[HSE06+D3(BJ)] C18H4I4N4S4 (space group P-1): calculated energy band gap = 2.1 eV
[evGW0@PBEsol] BaCaGeS4 (space group P2_1/m), -3% uniaxial strain along [100]: calculated energy band gap = 4.1 eV
[HISS] NaCaTlGe (space group F-43m), on the lattice of NaCaTlSn (remark: doubtful: the gap is so narrow that the bands may be crossed or inverted): calculated energy band gap = 0.0 eV
[PBEsol] FeNi2Ga (space group I4/mmm), on the lattice of FePt2Ga: calculated energy band gap = 0.0 eV